According to r²SCAN, InAlP2 (space group P-4m2) in which Cd replaces 6.25% of the In atoms (6.8×10²⁰ cm⁻³) (chemically ordered alloy, periodic neutral impurities, r2SCAN lattice of the undoped host) (remark: the same calculation in HSE06 missed its lab check) has a change from spin-orbit coupling in the optical effective mass (undoped host with as many holes in rigid bands) of 3 %.
At the GGA-PBEsol level, the band of the O-H stretch of OH bonded to two Ir (one mode per cell) at the reacting site before the step OH* → O* + H* (earlier: OH is adsorbed alone) on clean Ir(111) surface (cell area 1.0 nm²) (remark: such values missed their lab check in r2SCAN+rVV10) shows a harmonic wavenumber of 3488 cm-1.